First-principles data

With DFT (r2SCAN), we obtain for N at the Σ3 (112)[1-10] coherent twin boundary in bcc Mo (1.37 solute atoms per nm²) (remark: this method missed its lab check) an E_seg at the most stable site (reference: most stable site in bulk Mo, negative = bound) of -1.46 eV.